Computed values

| Compound | Symmetry | Theory | Mean Nb Bader volume [Å³] | Mean W Bader volume [Å³] | Mean Mo Bader volume [Å³] |
|---|---|---|---|---|---|
| NbWMo2 | P4/mmm | r²SCAN | 14.6 | 17.0 | 16.6 |